Computed values

Within HSE, an atomically thin sheet of ScCuAsCl (R3m) (2 layers) is found to have a largest spin moment on one atom of 0.262 μB.

arsenopyrite-type RuSbS (001) (11.5 Å film) was studied in MACE-MPA-0 (machine-learned potential), where its surface energy equals 1.0 J/m2.

Within GGA-PBE, Ga2AlInO6 (Cm) is found to have a hole mass (harmonic mean over directions) of 2.843 m_e.

Within PBE+D3(BJ), an atomically thin sheet of SnTaS4 (P2/m) (2 layers) is found to have a mean distance to the nearest neighbour of 2.486 Å, a height between the outermost atoms of 8.580 Å and a mean spacing of the layers of 5.668 Å.

Within LDA, Sc2MnS3 (Immm) (remark: not the ground state) is found to have a density of states within about 0.4 eV of the Fermi level of 0.546 states/eV per atom, a spin polarisation near the Fermi level of -21.54 % and a largest spin moment on one atom of 3.766 μB.

A neutral Lu vacancy defect (6-fold site) in LuGaO3 (Cm) (30-atom cell, from the pure elements) was studied in r2SCAN+D4 (remark: doubtful: it includes the strain energy of another functional's geometry), where its defect formation energy equals 11.7 eV.

A neutral native Ga interstitial in Al2GaSb2As (P3m1) (24-atom cell) was studied in HSE (remark: doubtful), where its net spin moment of the cell equals 0.000 μB and its largest spin moment on one atom equals 0.000 μB.

Cd4SO3 (Pm-3m) was studied in GGA-PBEsol (remark: doubtful: the cell and its end members may not have kept one structure), where its energy of mixing from CdO and CdS in the Fm-3m structure equals 141.8 meV/atom.

An atomically thin sheet of NbSTe (R3m) (3 layers) was studied in PBE+D3(BJ) (remark: doubtful), where its work function equals 4.9 eV.

Ge2Si3 (001) (C2/m) (16.0 Å film, hydrogen-capped) was studied in LDA, where its ionization energy equals 4.8 eV.

ZrN (P63/mmc) was studied in GGA-PBEsol (remark: doubtful), where its mean Fermi velocity equals 4.814 10⁵ m/s.

A neutral Sb-on-P antisite (site 3 of 3) in Ga5AlP3Sb3 (P3m1) (36-atom cell) was studied in GGA-PBE, where its mean outward shift of the defect site's first shell of neighbours equals 0.203 Å and its largest shift of a host atom equals 0.260 Å.

Within r²SCAN, a neutral N vacancy (site 2 of 5) in In2Ga3N5 (Cm) (30-atom cell, from the pure elements) is found to have a defect formation energy of 3.1 eV.

Within GGA-PBEsol, Ge3Si (11-20) (P3m1) (9.9 Å film, hydrogen-capped) is found to have a distance between the film's outermost nuclei other than H of 7.931 Å and a shortest distance between two atoms other than H of 2.393 Å.

Within GGA-PBEsol, V2Ta3C5 (001) (Immm) (15.3 Å film) is found to have a mean distance to the nearest neighbour of 2.126 Å, a distance between the film's outermost nuclei of 13.70 Å and a shortest distance between two atoms of 2.053 Å.

AlGa3As2P2 (010) (Cm) (3.9 Å film) was studied in optB88-vdW, where its ionization energy equals 5.7 eV.

Within GGA-PBEsol, GaAl2In5P3Sb5 (Pm) is found to have an energy of mixing from In5Ga3P3Sb5 and In5Al3P3Sb5 in the Pm structure of 1.673 meV/atom.

The (110) surface of ZrTi2N2O (I4mm) (8.7 Å film) was studied in PBE+U (remark: doubtful: it includes the strain energy of another functional's geometry), where its surface energy equals 0.9 J/m2.

Mo2AsP (100) (Pmn2_1) (4.9 Å film) was studied in WC, where its density of states within about 0.2 eV of the Fermi level equals 0.571 states/eV per atom.

Within GGA-PBEsol, a neutral O vacancy defect (site 4 of 8) in SiO2 (P1) (24-atom cell, O-rich) is found to have a defect formation energy of 5.6 eV.

Within PBE+D3(BJ), a sheet of BiSb3Se2Te4 (Pm) (2 layers) is found to have an electron affinity of 4.4 eV.

Within GGA-PBE, Heusler SnCo2Ti (110) (4.2 Å film) is found to have a density of states within about 0.2 eV of the Fermi level of 0.905 states/eV per atom and a largest spin moment on one atom of 0.003 μB.

Ga2TeSe (P3m1) was studied in PBE+D3(BJ), where its elastic constant C13 equals 13.19 GPa, its elastic constant C33 equals 34.86 GPa, its elastic constant C44 equals 11.18 GPa and its Poisson's ratio (Hill average) equals 0.246.

Within PBE+D3(BJ), CuSe2 (100) (Pnnm) (5.0 Å film) (remark: doubtful: it includes the strain energy of another functional's geometry) is found to have a surface energy of 0.7 J/m2.

Within revPBE, a (10-10) film of Ni (about 9 Å thick, with Cu for the outermost Ni) is found to have a density of states within about 0.2 eV of the Fermi level of 1.607 states/eV per atom, a spin polarisation near the Fermi level of -77.12 % and a largest spin moment on one atom of 0.687 μB.

A neutral Al vacancy (site 1 of 4) in InAl4Sb5 (Cm) (30-atom cell) was studied in GGA-PBE (remark: doubtful), where its calculated widest gap near the Fermi level equals 0.313 eV.

Substitutional Sc on the Ti site in VTiC2 (P4/mmm) (1 in 8) was studied in r²SCAN (remark: doubtful: it includes the strain energy of another functional's geometry), where its substitution energy equals 1.1 eV.

ZnCdPF (11-20) (P-6m2) (6.1 Å film) was studied in revPBE, where its electron affinity equals 4.0 eV.

Within GGA-PBE, ZrHf4C2N3 (Imm2) is found to have a density of states within about 0.2 eV of the Fermi level of 0.243 states/eV per atom.

Substitutional Au on the Ag site (site 1 of 3) in SnCuAg2 (Pmm2) (25% Au) was studied in GGA-PBE, where its lattice constant a equals 4.739 Å, its lattice constant b equals 5.943 Å, its lattice constant c equals 5.094 Å, its mean distance from the doped site to its 12 nearest neighbours equals 2.946 Å and its change in volume per atom equals 0.090 %.

Within LDA, a sheet of 1T-HfS2 (P-3m1) (4 layers) is found to have an electron affinity of 5.5 eV.

Within TASK, SnHfZn2O6 (R3) is found to have a mean electron mass of 0.36 m_e.